- ScInAlN₃ [P3m1]: GGA-PBEsol (remark: without LO-TO splitting) highest optical phonon frequency at Γ 662 cm^-1
- PdAs2 [I4/mmm], -1.2% biaxial strain in the (001) plane: PBE+D3(BJ) strain along the (001) plane normal 1.539 %
- Mn3Co2O5 [R-3m], -1.5% biaxial strain in the (11-20) plane: GGA-PBE c 35.58 Å, theoretical density 5.986 g/cm³, average nearest-neighbour interatomic distance 2.117 Å, d_min(Mn–first shell) 2.095 Å, first-shell Mn bond distance (max.) 2.256 Å, strain along the (112̄0) plane normal 2.378 %
- Pb₃S₂Se [Immm], +0.75% uniaxial strain parallel to [100]: optB88-vdW calculated E_gap 0.57 eV
- MnIrAl₂ [P4/mmm]: GGA-PBEsol magnetic moment 0.39 μB per atom
- TiTaCo₆ [P4/mmm], biaxially strained by +3% in the (100) plane: DFT-LDA magnetic moment 0.14 μB per atom
- InB₃P₄ [P4̄3m], in the GaB₃P₄ lattice: PBE0 calculated minimum direct band gap 1.158 eV
- Ti₂Se₃Te [P3m1], biaxially strained by +1% in the (0001) plane: PBE+D3(BJ) atomic volume 22.6 Å³ per atom
- zinc-blende cadmium(II) sulfide [F4̄3m], +1.5% axial strain along [111] at fixed cross-section: Stillinger-Weber (force field) total energy per atom referenced to zero strain 2.114 meV atom⁻¹, σ (uniaxial, tension positive) 1.805 GPa
- Cd6S2Se3Te [P3m1]: GGA-PBEsol Hill-averaged shear modulus G_H 14.38 GPa, VRH-averaged elastic modulus E 39.48 GPa, elastic constant C11 71.91 GPa, elastic constant C12 45.68 GPa, elastic constant C13 37.51 GPa, elastic constant C33 82.46 GPa
- SnSiO4 [Cmmm], -3% biaxial strain in the (001) plane, other dimensions held: HSE06@PBE calculated E_gap 4.91 eV
- TaMoSe₄ [P3̄m1], biaxially strained by -1.5% in the (0001) plane: PBE+D3(BJ) unit-cell edge length a 3.303 Å, c 25.46 Å, theoretical density 8.183 g/cm³, average nearest-neighbour interatomic distance 2.552 Å, d_min(Se–first shell) 2.532 Å, first-shell Se bond distance (max.) 2.572 Å
- TaNbAsP [Imm2], +1% biaxial strain in the (100) plane: GGA-PBE calculated E_gap 0.00 eV
- K₃RbSeTe₄ [Imm2]: PBE0 calculated E_gap 1.80 eV
- aluminium (Al), -1% uniaxial strain parallel to [111]: r²SCAN calculated E_gap 0.00 eV; vs observed: unstrained Al (Fm-3m): band gap 0 eV (a metal, no gap)
- HfCrC [P3m1], in the HfMoC lattice: revPBE magnetic moment 0.48 μB per atom